## ordered Rb₀.₅K₁.₅ZnAsH (Pm), -2.4% strain applied along the [001] axis
r²SCAN results
maximum first-shell bond length around arsenic: 2.415 Å
⟨ε_⊥⟩: 0.503 %